PET-OMat-S+D3(BJ) (machine-learned potential) run on orthorhombic SnO [Pmn2_1], +1% [001] uniaxial strain, lateral dimensions fixed (remark: without LO-TO splitting) finished: ω_max(Γ) = 467 cm^-1
DFT-PBEsol run on Na3PaF8 [I4/mmm] (remark: without LO-TO splitting) finished: ω_max(Γ) = 533 cm^-1
DFT-PBEsol run on tetragonal Ag3Cl2F [I4/mmm] (remark: without LO-TO splitting) finished: ω_max(Γ) = 283 cm^-1
MACE-MPA-0 (machine-learned potential) run on orthorhombic IrCa2O4 [Cmce] (remark: without LO-TO splitting) finished: ω_max(Γ) = 664 cm^-1
DFT-PBE run on NiO, two-dimensional (2D) nanosheet (remark: without LO-TO splitting) finished: ω_max(Γ) = 451 cm^-1
SevenNet-l3i5 (machine-learned potential) run on Mg4Ga2O7 [P63/mmc] (remark: without LO-TO splitting) finished: ω_max(Γ) = 645 cm^-1
DFT-r2SCAN run on orthorhombic SnSiO4 [Cmmm] (remark: without LO-TO splitting) finished: ω_max(Γ) = 858 cm^-1
SevenNet-l3i5 (machine-learned potential) run on chalcopyrite AlCuTe2, -2.4% [110] uniaxial strain (remark: without LO-TO splitting) finished: ω_max(Γ) = 316 cm^-1
SevenNet-l3i5 (machine-learned potential) run on trigonal YSc2N3 [P-3m1] (remark: without LO-TO splitting) finished: ω_max(Γ) = 614 cm^-1
DFT-PBEsol run on wurtzite BiIn (remark: without LO-TO splitting) finished: ω_max(Γ) = 152 cm^-1
PET-OMAD-S+D3(BJ) (machine-learned potential) run on rhombohedral HgBaF2Cl2 [R-3m] (remark: without LO-TO splitting) finished: ω_max(Γ) = 331 cm^-1
PET-MAD-S 1.6 (machine-learned potential) run on rhombohedral SnMgN2 [R3m], biaxially strained by +2% in the (11-20) plane (remark: without LO-TO splitting) finished: ω_max(Γ) = 679 cm^-1
PBEsol+D3(BJ) run on orthorhombic AlInPSb [Pmm2], +1.2% [001] uniaxial strain (remark: without LO-TO splitting) finished: ω_max(Γ) = 393 cm^-1
DFT-PBE run on tetragonal MoSiC2 [P-4m2] (remark: without LO-TO splitting) finished: ω_max(Γ) = 701 cm^-1
DFT-PBE run on ε-TiH2 (remark: without LO-TO splitting) finished: ω_max(Γ) = 1351 cm^-1
DFT-PBEsol run on cubic MoC [Fm-3m], on the lattice of NbC (remark: without LO-TO splitting) finished: ω_max(Γ) = 295 cm^-1